First-principles data

| crystal | space group | system | theory | remark | ionization energy [eV] |
|---|---|---|---|---|---|
| Ba3InRu2O9 | P63/mmc | (0001) slab, terminated by a half-occupied layer of In, with 3 O beneath, from the bulk band edges | HSE06 | - | 5.53 |
| double perovskite LiLa2SbO6 | - | (011) slab, terminated by a half-occupied layer of Li, with O beneath, from the bulk band edges | HSE06 | - | 6.14 |
| CuTaS3 | Pnma | (102) slab, Cu-terminated, with S, S, S, Ta, Ta, S and Cu beneath, from the bulk band edges | r2SCAN | - | 5.28 |
| Ag2CdGeTe2Se2 | C2 | (20-1) surface, ending in Te over Ge, from the bulk band edges | HSE06 | - | 5.65 |
| L-SbOF | - | (101) slab, F-terminated, with Sb beneath, from the bulk band edges | r²SCAN+rVV10 | - | 5.68 |
| LiAlSi | F-43m | (311) surface, ending in half a plane of Si over Al, from the bulk band edges | HSE06 | - | 4.23 |
| MgCd3S4 | P-43m | (100) slab, terminated by a half-occupied layer of Cd, with 2 S beneath, from the bulk band edges | HSE06 | - | 6.42 |
| Sr2(O2)F2 | C2/m | (001) slab, F-terminated, with Sr beneath, from the bulk band edges | r2SCAN | - | 4.85 |
| InPS4 | I-4 | (100) slab, S-terminated, with S and InP beneath, from the bulk band edges | r2SCAN | - | 6.69 |
| CdZnGe2As4 | I-4 | (001) slab, terminated by a half-occupied layer of As, with ZnGe beneath, from the bulk band edges | r2SCAN | - | 5.16 |
| Ba2LaTaO6 | P21/c | (111) slab, terminated by 2 O, with 2 O and O beneath, from the bulk band edges | r2SCAN | - | 5.61 |
| Ti3Sn2O10 | Cmm2 | (010) slab, terminated by 5 O, with Ti6Sn4O10 beneath, from the bulk band edges | r2SCAN | - | 7.41 |
| MgSi16O32 | P2/m | (001) slab, terminated by 2 O, with Si2O, Si2O and 2 O beneath, from the bulk band edges | r2SCAN | - | 4.37 |
| Zr6O11 | Pmm2 | (100) slab, Zr3O6-terminated, with Zr3O5 beneath, from the bulk band edges | HSE06 | - | 3.11 |
| BaCr10S16 | P-1 | (010) surface, ending in 2 S over 2 Cr, from the bulk band edges | HSE06 | - | 7.12 |
| anglesite (PbSO4) | Pnma | (101) slab, Pb-terminated, with 2 O beneath, from the bulk band edges | HSE06 | - | 7.28 |
| Sr9Sn3O2 | P-3m1 | (01-12) slab, terminated by a half-occupied layer of Sr, with Sr3Sn3O2 beneath, from the bulk band edges | HSE06 | - | 2.03 |
| LaY7O12 | C2/c | (001) slab, O-terminated, with YO, O and LaY beneath, from the bulk band edges | r2SCAN | - | 4.91 |
| PrTeCl | P4/nmm | (001) slab, Te-terminated, with Pr beneath, from the bulk band edges | HSE06 | 4f levels left out | 6.01 |
| Gd3BiO7 | P-1 | (010) slab, terminated by 3 O, with Gd beneath, from the bulk band edges | HSE06 | - | 6.83 |
| Au2O3 | Fdd2 | (010) slab, O-terminated, with Au beneath, from the bulk band edges | HSE06 | - | 7.44 |
| BaSrAg2Se2F2 | P4mm | (100) slab, BaAgSeF-terminated, with SrAgSeF beneath, from the bulk band edges | HSE06 | - | 4.24 |
| ReO2F3 | P21/c | (001) slab, O-terminated, with O and F beneath, from the bulk band edges | HSE06 | - | 10.20 |
| CuTe2I | P21/c | (10-2) surface, ending in CuI over Te, from the bulk band edges | HSE06 | - | 6.01 |